First-principles data

When a regular C-C bond with added 2 H near the interface of SiO2 on the polar faces of 4H-SiC (model 4) (1.1 Å inside 4H-SiC from interface 1, SiO2/4H-SiC on the (0001) Si face) is calculated with HSE06 (remark: one site in one model; this method missed its lab check), the A_iso(C-13) at the site of maximum spin density, q = +1 is 99.4 MHz.